SCAN run on GeSiC2 (R3m), +2.4% biaxial strain in the (0001) plane finished: hole mass (harmonic mean over directions) = 0.351 m_e, energy relative to the unstrained cell = 19.45 meV/atom, mean in-plane stress, positive in tension = 11.18 GPa
PBE run on rock-salt SrS (Fm-3m), -1% uniaxial strain along [001] (remark: doubtful) finished: mean electron effective mass = 0.40 electron masses
GW (G₀W₀@PBE) run on GaN, at 3 GPa finished: calculated smallest direct gap = 3.247 eV [experimental value: GaN (P63mc) at ambient pressure: band gap = 3.36 eV (bulk)]
GFN1-xTB (tight binding) run on alpha-Sn, +4.5% biaxial strain in the (001) plane, other dimensions held finished: energy relative to the unstrained cell = 50.22 meV/atom, mean in-plane stress, positive in tension = 4.758 GPa
PBEsol run on LaCuO2 (C2/m) (remark: doubtful: it relaxed to a cell whose proportions differ from the given one's by over 8%) finished: bulk modulus = 110 GPa [experimental value: LaCuO2 (delafossite, rhombohedral, R-3m): bulk modulus = 154 GPa (powder, high-pressure XRD)]
PBEsol run on Ti₂HfC₂N (I4mm), on the lattice of Ti2VC2N finished: resistivity from phonons at 300 K (in the basal plane) = 12.17 μΩ cm, resistivity from phonons at 300 K (along c) = 11.70 μΩ cm, electron-phonon coupling constant λ = 0.370, electrons' mean free path at 300 K = 10.83 nm
PBEsol run on TiAl₂ (Cmmm) finished: density of states within about 0.2 eV of the Fermi level = 0.433 states/eV per atom, shear modulus (Hill average) = 85.94 GPa, Young's modulus (Hill average) = 206.4 GPa, Poisson's ratio (Hill average) = 0.201, longitudinal speed of sound in a polycrystal = 7.960 km/s, transverse speed of sound in a polycrystal = 4.872 km/s
PET-OMat-S (machine-learned potential) run on Al₃NP₂ (Imm2) finished: bulk modulus = 101 GPa
LDA (VWN) run on rock salt TaC, at 6 GPa finished: density of states within about 0.2 eV of the Fermi level = 0.306 states/eV per atom, mean Fermi velocity = 9.814 10⁵ m/s
PBE run on antifluorite Li₂Te finished: bulk modulus = 26 GPa
MS2 run on antifluorite Rb₂Se, +1.5% biaxial strain in the (001) plane, other dimensions held finished: calculated band gap = 2.19 eV
PET-OMAD-S (machine-learned potential) run on NbRu3Al2 (P-3m1) finished: formation energy = -0.66 eV per atom
PBEsol run on BaAlGeH (P3m1), -0.8% uniaxial strain along [0001] finished: elastic constant C33 = 63.33 GPa, elastic constant C44 = 44.71 GPa, energy relative to the unstrained cell = 0.261 meV/atom, uniaxial stress, positive in tension = -0.436 GPa, Poisson's ratio (Hill average) = 0.190, longitudinal speed of sound in a polycrystal = 4.697 km/s
MACE-MPA-0 (machine-learned potential) run on zinc blende Sn₀.₅Ge₀.₅, -0.8% biaxial strain in the (001) plane finished: energy relative to the unstrained cell = 0.694 meV/atom, mean in-plane stress, positive in tension = -0.492 GPa
vdW-DF-cx run on SnCu₂Sb (P6̄m2) finished: volume = 19.3 Å³ per atom
PBE run on ordered HgTe₀.₂₅S₀.₇₅ (P4̄3m) finished: transverse speed of sound in a polycrystal = 1.373 km/s, elastic Debye temperature = 149.3 K